Crystal  Symmetry  Method  Result
Hf3FeMn2Sb6  P-31m  HSE06  density of states within about 0.4 eV of the Fermi level 0.250 states/eV per atom; spin polarisation near the Fermi level -6.24 %; largest spin moment on one atom 4.422 μB; energy of mixing from MnHfSb2 and FeHfSb2 in the P-3m1 structure -75.32 meV/atom
PdIr4  I4/m  r2SCAN  density of states within about 0.4 eV of the Fermi level 1.048 states/eV per atom; highest zone-centre vibration of the computed cell 211.5 cm⁻¹
Ni4TiZrSi4  Cmmm  SCAN  density of states within about 0.4 eV of the Fermi level 0.622 states/eV per atom
Al6Ga3ZrHf2  Fmmm  WC  density of states within about 0.4 eV of the Fermi level 0.316 states/eV per atom